Simulation summary

ωB97X-D3(BJ) predicts that gaseous Ga(allyl) (name: (allyl)gallium) has a zero-point energy E_ZP of 1.874 eV.

ωB97X-D3(BJ) gives gaseous [(InCl3)2]⁻ (doublet, anion of: indium trichloride dimer) a zero-point energy E_ZP of 0.184 eV, a harmonic wavenumber of the lowest-frequency vibration of 12 cm-1 and a harmonic wavenumber of the highest-frequency mode of 368 cm-1.

ωB97X-D3(BJ) gives gaseous SiF3(NH2) (name: aminotrifluorosilane) a zero-point energy E_ZP of 0.967 eV, a harmonic wavenumber of the lowest-frequency vibration of 111 cm-1 and a harmonic wavenumber of the highest-frequency mode of 3730 cm-1.

ωB97X-D3(BJ) gives gaseous dmamp⁻ (singlet, anion of: 1-dimethylamino-2-methyl-2-propoxyl radical) a zero-point energy E_ZP of 5.319 eV.

ωB97X-D3(BJ) predicts that gaseous SFCl⁺ (doublet, cation of: chlorofluorosulfur) has a zero-point energy E_ZP of 0.122 eV.

ωB97X-D3(BJ) gives gaseous InCl2(AsH3) (name: (arsine)dichloroindium) a zero-point energy E_ZP of 0.721 eV, a harmonic wavenumber of the lowest-frequency vibration of 36 cm-1 and a harmonic wavenumber of the highest-frequency mode of 2354 cm-1.

ωB97X-D3(BJ) predicts that gaseous Sr(C5Me5)⁻ (singlet, anion of: (pentamethylcyclopentadienyl)strontium) has a zero-point energy E_ZP of 6.012 eV.

ωB97X-D3(BJ) predicts that gaseous Sn(iPr)(NMe2)2⁺ (singlet, cation of: bis(dimethylamido)(isopropyl)tin) has a zero-point energy E_ZP of 7.083 eV.